Simulation summary

crystal	symmetry	case	method	remark	result
fourth transition state in the aqueous cleavage of the Si-N bond of SiF3-NHSiH3 (a cluster model of silicon nitride) by F⁻	-	2 further explicit waters, etchant at 1 mol/L, associative path; at this point: Si-N breaks	ωB97M-V/SMD//B3LYP-D4	-	Si-N Wiberg bond order (bond to the leaving group) 0.05; intrinsic atomic orbital charge on the central Si 2.04 e; intrinsic atomic orbital charge on the leaving N -1.02 e
an extra C atom in amorphous Ta50N32O18	-	in one cell, at the highest saddle of the easiest endless path, with nearby atoms N 1.46, Ta 2.15, Ta 2.17, Ta 2.26, Ta 2.27, Ta 2.60 Å away, without zero-point energy	RPBE on rescaled r2SCAN geometries	not checked against measurements; a most stable site has a host atom moved to another place, and a lower one may have been missed; for H in metallic glasses such barriers are mostly above the measured ones; a learned potential made the glass	activation energy of diffusion 3.70 eV
α-cristobalite SiO2(101) with 4.9 single silanols per nm²	-	band of the O-H stretch of hydrogen-bonded OH bonded to Hf (mixed with the O-H stretch of weakly hydrogen-bonded OH bonded to Si; one mode per cell) at the reacting site after the step O-HfBr3* + H2O → O-HfBr2(OH)* + HBr (earlier: HfBr4 binds at O-H and loses Br as HBr), 1.6 nm² cell	PBEsol	not checked against measurements; the product may have lower forms; rough, from few k-points	infrared intensity (per cell, summed over both in-plane directions) 1900 km/mol
In atom at the [1-100]-axis symmetric tilt grain boundary on the (11-24) plane of hcp Ru	-	areal solute density 1/0.65 nm⁻²	PBEsol	the same calculation in r2SCAN missed its lab check	segregation energy from a substitutional site in bulk Ru (negative if bound) (most stable site) -1.35 eV
(111) crystal plane of beta-phase PbF2, as a surface	-	ligand transfer F* + SiHCl(CH3)2 → Cl* + SiHF(CH3)2, which hands Cl to a top Pb atom (originally bonded to 7 F), 1.35 nm^2 surface supercell	RPBE//r2SCAN+rVV10	r2SCAN+rVV10 missed its lab check on barriers; may include a rearrangement of the surface	reverse barrier (from the adsorbed products) 0.75 eV
MgZn3Se4	P-43m	P on Zn's site, an ordered alloy	r²SCAN	-	distance from the P atom to its nearest neighbour, Se (charge +3) 2.26 Å; displacement of the P atom from the lattice site (charge +3) 0.04 Å; distance from the P atom to its nearest neighbour, Se (charge 0) 2.45 Å; displacement of the P atom from the lattice site (charge 0) 0.65 Å; distance from the P atom to its nearest neighbour, Zn (charge -1) 2.39 Å; displacement of the P atom from the lattice site (charge -1) 0.87 Å
Cu	Fm-3m	cleavage fracture on a (111) plane decorated with Ag_Cu substitutional defects, 6.03 Ag atoms/nm² (1 per 3 primitive surface cells), charge-neutral supercell, cleaved between atomic layers 2.06 Å apart	RPBE on rescaled r2SCAN geometries	the same calculation in r2SCAN missed its lab check	change in the relaxed work of separation per Ag atom (its segregation energy from the crystal to the new surface, negative if it embrittles) -0.47 eV; relative change in the relaxed work of separation (from the pure crystal's) -19.1 %
MgF2(110) slab	-	ligand transfer F* + AlCl2(CH3) → Cl* + AlFCl(CH3), which hands Cl to a top Mg atom (originally bonded to 5 F), 1.58 nm^2 surface supercell	r2SCAN+rVV10	the ligand ends on another atom	zero-point correction to the reaction energy (from the separated reactants to the separated products) 0.00 eV
NbP	I41md	free-standing 0.67 nm thick (100) film, 4 atomic layers, with 2.6 O atoms/nm² adsorbed in an ordered layer on the top face, 300 K, current along [010]	PBEsol on rescaled r2SCAN geometries	not checked against measurements; functionals differ widely on its moments	ballistic conductance per width 2.49 G₀/nm; ballistic conductance per cross-sectional area 0.290 ×10¹⁵ S/m²; ratio to the bulk's ballistic conductance per area 4.50; ratio to the bulk's conductivity (at the same constant relaxation time) 2.30; ratio to the clean film's ballistic conductance (along the same crystal direction) 0.598
gas-phase dissociative electron attachment e⁻ + MgCp(CF3) → Mg(CF3)⁻ + Cp	-	-	r2SCAN-D4//ωB97X-D3(BJ)	not checked against measurements	thermochemical threshold energy at 0 K 2.07 eV
monoclinic ZrO2	P21/c	La on Zr's site next to Ti on Zr's site, charge -2, spin 1/2, about C1 symmetry, nucleus: La with 7 O at 2.27 to 2.48 Å, part of the defect, 3.8 Å from the atom with the most spin	DD-PBE0 on HSE06 geometries	-	net spin on the atom (in its Voronoi cell) 0.002 electrons
HfZrO4	Pc	La on Zr's site next to Si on Hf's site, polar orthorhombic phase, Hf and Zr in alternate (001) planes, charge 0, spin 1/2, about C1 symmetry, nucleus: O with 1 Hf at 1.99 Å, 1 Zr at 2.05 Å and 1 O at 2.19 Å, with the most spin	DD-PBE0 on HSE06 geometries	a lower, rearranged state exists	isotropic ¹⁷O hyperfine coupling a -40.1 MHz; axial ¹⁷O hyperfine coupling b (A∥ = a + 2b) -93.5 MHz; quadrupole coupling eQVzz/h of ¹⁷O -9.89 MHz; net spin on the atom (in its Voronoi cell) 0.586 electrons
bare Cu2O(111)	-	etch step CH2F2(g) → CH2F (on 1 Cu) + F (on 1 Cu), with the surface's Cu-Cu and Cu-Cu formed (CH2F2 breaking its C-F bond), 1.24 nm² cell	r2SCAN+rVV10	the surface is metastable, as it has a lower form	highest occupied level of the slab (before the step, relative to vacuum) -5.20 eV; lowest unoccupied level of the slab (before the step, relative to vacuum) -4.31 eV; change in the cell's outward dipole (with the products adsorbed, from the surface before the step) -0.02 e Å
otherwise H-terminated diamond (110) surface	-	reaction BH3(g) → BH2* + H* (dissociative adsorption) at two bonded surface atoms (bare C and bare C), periodic surface cell, 1.07 nm²	r2SCAN+rVV10	-	B-C distance at the transition state (a bond that the reaction forms) 1.70 Å; H-C distance at the transition state (a bond that the reaction forms) 1.99 Å; B-H distance at the transition state (a bond that the reaction breaks) 1.29 Å; lower bound on the transition state's imaginary frequency 352 cm-1
alpha-Al2O3	R-3c	vacancy of O next to a vacancy of O, net spin 0 μB at charge 0 and 1 μB at charge -1	HSE06 + one-dimensional multiphonon theory	such values missed their lab check badly, and real capture can be far faster	direct multiphonon capture cross-section at 300 K (electron capture at charge 0) 8.7e-14 cm²; direct multiphonon capture cross-section at 150 K (electron capture at charge 0) 1.3e-13 cm²; direct multiphonon capture cross-section at 450 K (electron capture at charge 0) 6.5e-14 cm²; direct multiphonon capture coefficient at 300 K (electron capture at charge 0) 1.6e-06 cm³/s; activation energy of the capture cross-section near 300 K (electron capture at charge 0) -0.02 eV
cubic Y2O3	-	complex of the H interstitial and an Y-site vacancy (H_i–V_Y), charge -2, C1 symmetry, local vibrational mode: the highest of 3 found about its light atoms, mainly a stretch of O-H	r²SCAN	the neighbours' giving way would lower it by roughly 1%	anharmonic fundamental wavenumber (along this mode alone) 3391 cm-1; anharmonic first-overtone wavenumber 6583 cm-1; anharmonic fundamental wavenumber (with D in place of H) 2507 cm-1; anharmonic H/D wavenumber ratio 1.352; anharmonic change of the wavenumber (from the harmonic one) -5.3 %
Zn/Si co-doped zinc-blende Al0.75Sc0.25N (4.17% Zn and 4.17% Si, as fractions of cation sites)	-	zero pressure, one Al32Sc12Si2Zn2N48 SQS	r2SCAN+rVV10	-	effective coordination number of Al 4.0; mean bond length of Al 1.905 Å; effective coordination number of Sc 4.0; mean bond length of Sc 2.060 Å; effective coordination number of Zn 4.0; mean bond length of Zn 2.020 Å
hydroxylated β-Ga2O3(010), with 5.8 terminal OH and 5.8 bridging OH per nm²	-	surface O atom (bonded to 2 Ga, and to Zr of the adsorbate; 1.6 Å below the adsorbate-free surface's top heavy atom) beside the adsorbed product of the step O-H* + ZrCp(NMe2)3 → O-Zr(C5H5)(NMe2)2* + HNMe2, coverage 0.73 per nm²	HSE06 ΔSCF on r2SCAN+rVV10 geometries	its lab check passed, but had no case like this; the product may have lower forms	core-level O 1s binding energy (from the vacuum level of the adsorbate-free surface, calibrated to one measured line) 535.08 eV; core-level O 1s binding-energy shift (relative to the substrate's own line) -0.68 eV
rhombohedral LaAlO3	R-3c	substitutional vanadium impurity at the Al site, most stable configuration of each charge state	HSE06	rough, as the host's stress is far from linear; not checked against measurements	relaxation volume (charge +1, Fermi level at the valence band top) 3.3 Å³; relaxation volume (charge +1, Fermi level at the conduction band bottom) 1.8 Å³
a-InZnO (In:Zn = 1:2)	-	O atom (bonded to 4 Zn; 2.72 Å from the defect) at an O vacancy with one H 2.9 Å away (charge -1; as H on metal; the missing O was bonded to 4 Zn; the metals nearest to the vacant site are Zn at 1.5 Å, Zn at 1.6 Å, Zn at 1.8 Å, Zn at 2.3 Å and Zn at 3.2 Å)	r²SCAN	such values missed their lab check; a learned potential made the glass; it may ionize in a larger cell; metals trap two of the electrons, and in HSE06 such forms are almost never as stable as charge +1	quadrupole coupling C_Q of ¹⁷O -2.37 MHz; field-gradient asymmetry η 0.80
VSi2	P6222	phosphorus trapped by the vanadium vacancy, P coordinated by 8 Si and 4 V, one Si atom displaced from its own site onto the V sublattice	RPBE on rescaled r2SCAN geometries	not checked against measurements	binding energy of interstitial P to the vacancy (positive if they attract, without zero-point energy) 2.90 eV; binding energy of interstitial P to the vacancy (positive if they attract, with zero-point energy from r2SCAN) 2.92 eV
interstitial H in a non-crystalline In-Sn-Zn mixed oxide (In:Sn:Zn = 1:1:1 by moles of metal)	-	-	HISS	a learned potential made the glass; the activation energy is too high, to judge by measurements on In-Ga-Zn oxides	standard deviation over samples of the long-range migration barrier from the deepest site (charge +1) 0.26 eV
BaF2(111) slab	-	reaction Ba(NMe2)* + F* + Ga(NMe2)3(g) → Ba(NMe2)2* + GaF(NMe2)2(g) at a top Ba atom (originally bonded to 7 F), 1.48 nm^2 surface supercell	ωB97M-V//r2SCAN+rVV10	not checked against measurements	reaction energy of the ligand's uptake 1.48 eV
Pt atom inserted into amorphous W39Si23N38	-	relaxed from the largest voids, site-averaged	RPBE on r2SCAN geometries	the same calculation in r2SCAN missed its lab check; a learned potential made the glass; single hops understate the barrier to diffusion	barrier of the easiest single hop 1.44 eV; solution energy at the easiest hop's saddle (against bulk Pt) 1.64 eV